[optB88-vdW] trigonal CuZnAlO3 (P3m1, #156): average DOS within approximately ±0.2 eV of the Fermi level = 0.337 states/eV per atom
[PBEsol] rhombohedral Li2CaAg2As2 (R-3m, #166), uniaxially strained by +1.5% along [0001], zero transverse strain: average DOS within approximately ±0.2 eV of the Fermi level = 0.137 states/eV per atom, energy difference ΔE with respect to the unstrained lattice = 0.933 meV per atom, uniaxial stress (tension positive) = 1.236 GPa
[r²SCAN] CuMnS2 (P63/mmc), on the lattice of CuCoS2: average DOS within approximately ±0.2 eV of the Fermi level = 0.451 states/eV per atom, DOS spin polarization near E_F = 43.46 %, maximum local spin moment = 3.405 Bohr magnetons
[r²SCAN] Sr2FePtO6 (R-3), on the lattice of Ca2FePtO6: average DOS within approximately ±0.2 eV of the Fermi level = 0.486 states/eV per atom, DOS spin polarization near E_F = -5.52 %, maximum local spin moment = 3.606 Bohr magnetons